DFT results

crystal; symmetry; method; remark; formation energy [eV/atom]
HgInSb; #12; HSE06 hybrid DFT; doubtful: it includes the strain energy of another functional's geometry; 0.01
HfTe3Se; Ama2; HSE06 hybrid DFT; -; -0.66
RhPt5; #123; r2SCAN-L; doubtful: it includes the strain energy of another functional's geometry; 0.00
In2TiS3; #11; TM; doubtful: it includes the strain energy of another functional's geometry; -0.88
Al3Y3AgCuHg; #174; r2SCAN meta-GGA; -; -0.53
SrCa3Ir2Ag2N2; #53; r2SCAN+SOC; -; -0.61
C3Te2; #64; DFT-LDA; doubtful: it includes the strain energy of another functional's geometry; 1.24
Y5P4Sb; #166; PET-OMAD-S (machine-learned potential); -; -1.58
NbWO4; Cmmm; r2SCAN meta-GGA; -; -2.38
ScHI2; #160; r2SCAN+D3(BJ); -; -1.33
Nb9S8; #1; r2SCAN meta-GGA; -; -1.06
TiPtS4; #10; r2SCAN+D3(BJ); -; -0.97
PbZn3Te4; R3m; GGA-PBEsol; -; -0.30
SrSnHf2O6; #146; GGA-PBEsol; -; -3.01
NbMo; Pm-3m; HSE06 hybrid DFT; -; -0.14
CaAl2Sb; P4/mmm; HSE06 hybrid DFT; -; -0.23